## Na2AuCoO4 [Pm, No. 6], under an applied pressure of 8 GPa
GGA-PBEsol results
largest atomic spin magnetic moment: 1.453 μB

## Cr3AgO8 [C2/m]
LDA results
largest atomic spin magnetic moment: 2.268 μB

## C4H12Br4CuN2 [C2/c], at 6 GPa
r2SCAN+D3(BJ) results
largest atomic spin magnetic moment: 0.479 μB

## MgAg2MnO4 [P2/m, No. 10], (001) biaxial strain, ε∥ = -2.25%, ε⊥ = 0
HSE06 results
largest atomic spin magnetic moment: 2.757 μB
elastic strain energy: 11.68 meV/atom
direction-averaged in-plane stress σip (positive for tension): -7.407 GPa

## MnGe2O5 [P-1, No. 2]
TASK results
remark: not the ground state
largest atomic spin magnetic moment: 4.648 μB

## C4H16Cl4FeN2 [P21/c, No. 14], under an applied pressure of 0.5 GPa
LDA results
largest atomic spin magnetic moment: 3.275 μB

## MnCoSn2 [P6/mmm, No. 191], UUD spin structure
HSE06 results
largest atomic spin magnetic moment: 3.728 μB

## Mn2HfMoO8 [Cmmm, No. 65]
HSE06 results
largest atomic spin magnetic moment: 3.351 μB